{"formula": "V3PtB3", "sg": "Cmcm", "xc": "GGA-PBE", "cell volume per atom [Å^3/atom]": 10.3}